DFT results

Task: estimate the PBEsol result for monoclinic Ca4H6BrCl (space group C2/m, monoclinic) (+1.5% uniaxial strain along [010]).
Answer: atomic volume 14 Å³/atom

Task: estimate the PET-OMat-S (machine-learned potential) result for YMnOTe2 (space group C2/m).
Answer: atomic volume 22 Å³/atom

Q: What does r2SCAN+D3(BJ) give for rhombohedral SnBiPS6 (space group R3, rhombohedral)?
A: The atomic volume is 22 Å³/atom.

Q: What does r2SCAN give for orthorhombic La4RuAg3 intermetallic (space group Pmm2, orthorhombic)?
A: The atomic volume is 28 Å³/atom.

Task: estimate the PBEsol result for rhombohedral WTiCSi (space group R3m, rhombohedral).
Answer: atomic volume 13 Å³/atom

Q: What does HSE06 give for orthorhombic Y4SiPTe2 (space group Imma, orthorhombic)?
A: The atomic volume is 27 Å³/atom.

Task: estimate the rVV10 result for C14H12N2S4 (space group P-1) (remark: doubtful: the cell isn't fully relaxed).
Answer: atomic volume 11 Å³/atom

Q: What does r2SCAN give for monoclinic Sc3CoRh2Pt6 intermetallic (space group C2/m, monoclinic) (-1.2% biaxial strain in the (001) plane)?
A: The atomic volume is 15 Å³/atom.